First-principles data

Compound & Symmetry & System & Functional & Remark & Formation energy [eV/atom] & lab value \\
\hline
Mg₄CdSe₅ & R3m, rhombohedral & - & PET-MAD-S 1.6 (machine-learned potential) & - & -1.33 & - \\
RbAlO₂ (rubidium aluminate) & Pna2₁, orthorhombic & - & DFT-PBE & - & -2.54 & - \\
TiN (titanium mononitride) & - & - & DFT-PBE & doubtful: it includes the strain energy of another functional's geometry & -1.95 & formation enthalpy -334.4 kJ/mol (298 K) \\
ScAlTaNbO₈ & Cm, monoclinic & - & RPBE & doubtful: it includes the strain energy of another functional's geometry & -2.80 & - \\
Nb₄TaC₂N₃ & Pm, monoclinic & - & PET-MAD-S 1.6 (machine-learned potential) & - & -1.03 & - \\
PbGe₅ & C2/m, monoclinic & - & r2SCAN+D3(BJ) & doubtful: it includes the strain energy of another functional's geometry & 0.17 & - \\
MoSeTe & P-3m1, trigonal & atomically thin sheet, 1 layer & DFT (LDA) & doubtful: it includes the strain energy of another functional's geometry & -0.44 & - \\
HfWN2 & P-6m2 & - & DFT-PBEsol & doubtful: it includes the strain energy of another functional's geometry & -1.10 & - \\
In2Al2P3As & Cm & - & vdW-DF-cx & doubtful: it includes the strain energy of another functional's geometry & -0.36 & - \\
B20 CoGe & P213 & - & DFT-PBEsol & - & -0.30 & - \\
Zr3Si2GeN8 & C2 & - & PET-OMat-S+D3(BJ) (machine-learned potential) & - & -1.17 & - \\
HfPdSi & Pnma & - & DFT (LDA) & doubtful: it includes the strain energy of another functional's geometry & -1.03 & - \\
Li8SeS3 & Pm-3m & - & DFT-PBEsol & - & -1.33 & - \\
Mo₂Re & Fmmm, orthorhombic & - & DFT (LDA) & doubtful: it includes the strain energy of another functional's geometry & 0.08 & - \\
PdSeS & Pca2₁, orthorhombic & - & PET-MAD-S 1.6 (machine-learned potential) & - & -0.35 & - \\
Be₄La₂YScO₁₀ & P1, triclinic & - & DFT (LDA) & doubtful: it includes the strain energy of another functional's geometry & -3.47 & - \\
Al₂SeS & P-3m1, trigonal & - & DFT-r2SCAN & doubtful: it includes the strain energy of another functional's geometry & -0.92 & - \\
Ti₆VW₃Si₆ & P312, trigonal & - & DFT-r2SCAN & - & -0.65 & - \\
Al₃GaO₆ & R3, rhombohedral & - & DFT-PBE & - & -2.71 & - \\
2H-WSSe & - & - & DFT (LDA) & doubtful: it includes the strain energy of another functional's geometry & -0.81 & - \\
Mg₂ZnHgSeTe₃ & Pm, monoclinic & - & r2SCAN+D3(BJ) & doubtful: it includes the strain energy of another functional's geometry & -0.72 & - \\
PtPd₃Ni₂Si₃ & Amm2, orthorhombic & - & DFT-PBE & doubtful: it includes the strain energy of another functional's geometry & -0.62 & - \\
Li₁₈Si₃Ge₅ & P3m1, trigonal & - & DFT-PBE & - & -0.31 & - \\
BaSrHfTiO6 & I-4 & - & DFT-PBE & doubtful: it includes the strain energy of another functional's geometry & -3.25 & - \\